DFT results

CaFe3O4 [Pm-3m] by AM05 (remark: doubtful: it includes the strain energy of another functional's geometry) → energy of mixing from CaO and FeO in the Fm-3m structure 108.2 meV/atom